Simulation summary

Calculations on LuTeCl (space group #11) with PBE, of the electrons alone yield a refractive index (RI) of 2.103 and a linear birefringence of 0.614. With r2SCAN, of the electrons alone, we obtain for NaNO3 (space group #40) a refractive index (RI) of 1.484 and a linear birefringence of 0.219. When NaNO3 (nitratine, R-3c) is measured, the refractive index is 1.5 (at 589 nm, mean refractive index). When NaNO3 (nitratite, R-3c) is measured, the size of the birefringence is 0.248 (at 589 nm).